At the PBE0-D3(BJ)/SMD//B3LYP-D4 level, the aqueous cleavage of the Si-O bond of SiF3-OAl(OH)2(H2O) (a cluster model of a silicate of Al) by HF (3 further explicit waters, etchant at 1 mol/L, associative path) (remark: this method missed its lab check; includes the metal's uptake of water; the metal may hold too few waters; forms with a further bridge, which can be much lower, were left out) shows a ΔG(separated reactants → adduct IM3) at 25 °C of -12.9 kJ/mol, a ΔG_IM4 relative to the sum of the isolated reactants (adduct, T = 25 °C) of -12.7 kJ/mol, a Gibbs energy at 25 °C of the fifth transition state, in which the silicon–oxygen bond breaks, measured from the separate reactants of 25.9 kJ/mol and a relative Gibbs energy of the post-reaction complex (25 °C, separated reactants as zero) of -5.7 kJ/mol.
According to PBE0-D3(BJ)/SMD//B3LYP-D4, aqueous-phase Ti–O bond breaking by the HF2⁻ anion in titanium silicate modeled by the Ti(OSiH3)2(OH)-OSiH3 cluster (3 additional explicit H₂O, etchant at 1 mol L⁻¹, path starting with binding of the new group at the metal center) (remark: this method missed its lab check; includes the metal's uptake of water; the metal may hold too few waters; forms with a further bridge, which can be much lower, were left out) has a ΔG(separated reactants → Int3, 25 °C) with the bond unbroken and a new metal-bound group other than H₂O of -9.4 kJ/mol and a relative Gibbs energy of the post-reaction complex (25 °C, separated reactants as zero) of -14.8 kJ/mol.
At the ωB97M-V/SMD//B3LYP-D4 level, H3O⁺-mediated Si–N bond hydrolysis in SiF3–NHBH2 (SiBN cluster model) in aqueous solution (with 3 extra explicit water molecules and 1 M etchant, via an associative route) (remark: this method missed its lab check; probably too high, as the hydronium must stay beside the bond) shows a ΔG(separated reactants → adduct IM3) at 25 °C of 41.7 kJ/mol, a TS4 free energy referenced to the infinitely separated reactants (Si–N bond rupture and H transfer, 25 °C) of 77.4 kJ/mol and a relative Gibbs energy of the post-reaction complex (25 °C, separated reactants as zero) of 4.0 kJ/mol.
According to PBE0-D3(BJ)/SMD//B3LYP-D4, the aqueous cleavage of the Si-H bond of SiH2(NH2)-H (a cluster model of hydrogen-rich nitride or polysilazane) by F⁻ (with 3 extra explicit water molecules and 1 M etchant, via an associative route) (remark: this method missed its lab check) has a ΔG(separated reactants → adduct IM3) at 25 °C of 31.0 kJ/mol, a Gibbs free energy change at 25 °C on going from the separated reactants to transition state 4 (breaking of the Si-H bond) of 61.3 kJ/mol, a Gibbs energy of the fourth intermediate relative to the separated reactants, with the bond broken and a new group on the center, 25 °C of 31.3 kJ/mol, a Gibbs energy at 25 °C of transition state 5 (2 hydrogen transfers) with respect to the infinitely separated reactants of 38.5 kJ/mol and a relative Gibbs energy of the post-reaction complex (25 °C, separated reactants as zero) of -48.9 kJ/mol.
According to PBE0-D3(BJ)/SMD//B3LYP-D4, H2SO4-assisted hydrolysis of the Si–N bond in the silicon nitride cluster model Si(NH2)3-N(SiH3)2 in aqueous solution (with 3 extra water molecules treated explicitly, 1 mol L⁻¹ preassembled etchant, via an associative pathway) (remark: this method missed its lab check) has a ΔG(separated reactants → adduct IM3) at 25 °C of -48.6 kJ/mol.
According to ωB97M-V/C-PCM//B3LYP-D4, HF2⁻-mediated Si–N bond breaking in the Si(NH2)2(OH)-NHSiH3 cluster model of silicon nitride in water (with 2 extra explicit water molecules and 1 M etchant, via an associative route) (remark: this method missed its lab check) has a ΔG(separated reactants → adduct IM3) at 25 °C of 46.2 kJ/mol, a TS4 free energy referenced to the infinitely separated reactants (Si–N bond rupture and H transfer, 25 °C) of 49.0 kJ/mol and a relative Gibbs energy of the post-reaction complex (25 °C, separated reactants as zero) of -38.8 kJ/mol.
At the PBE0-D3(BJ)/SMD//B3LYP-D4 level, HF-mediated Si–N bond cleavage in the SiF3-NHSiH3 cluster model of SiN_x in water (with 4 extra explicit water molecules and 1 M etchant, via an associative route) (remark: this method missed its lab check) shows a ΔG(separated reactants → adduct IM3) at 25 °C of -44.3 kJ/mol, a TS4 free energy referenced to the infinitely separated reactants (Si–N bond rupture and H transfer, 25 °C) of -3.5 kJ/mol and a relative Gibbs energy of the post-reaction complex (25 °C, separated reactants as zero) of -53.5 kJ/mol.
At the ωB97M-V/C-PCM//B3LYP-D4 level, the 2HF-mediated cleavage of the Si–N bond in the SiO_xN_y cluster Si(OSiH3)(NH2)2–NHSiH3 in aqueous solution (with 3 extra water molecules treated explicitly, 1 mol L⁻¹ preassembled etchant, via an associative pathway) (remark: this method missed its lab check) shows a ΔG(separated reactants → adduct IM3) at 25 °C of -56.9 kJ/mol, a Gibbs free energy change at 25 °C from the separated reactants to transition state 4 (in which 2 H transfers occur) of -38.7 kJ/mol, a ΔG_IM4 relative to the sum of the isolated reactants (adduct, T = 25 °C) of -66.2 kJ/mol, a Gibbs energy at 25 °C of transition state 5 (2 hydrogen transfers) with respect to the infinitely separated reactants of -40.6 kJ/mol, a G_rel of the 5th intermediate (adduct, T = 25 °C, referenced to separated reactants) of -74.3 kJ/mol and a G_rel of the 6th TS (Si–N bond scission, T = 25 °C, zero at separated reactants) of -63.6 kJ/mol.
At the PBE0-D3(BJ)/SMD//B3LYP-D4 level, the aqueous cleavage of the Si-O bond of Si(OH)F2-OSi(OH)3 (a cluster model of SiO2) by water (helped by H3PO4) (3 further explicit waters, etchant at 1 mol/L, associative path) (remark: this method missed its lab check) shows a ΔG(separated reactants → adduct IM3) at 25 °C of 34.8 kJ/mol.
At the ωB97M-V/C-PCM//B3LYP-D4 level, the aqueous cleavage of the Si-O bond of Si(OSiH3)3-OH (a cluster model of SiO2) by water (helped by NH3) (3 further explicit waters, etchant at 1 mol/L, associative path) (remark: this method missed its lab check; a structure keeps a stray imaginary mode) shows a ΔG(separated reactants → adduct IM3) at 25 °C of 59.4 kJ/mol.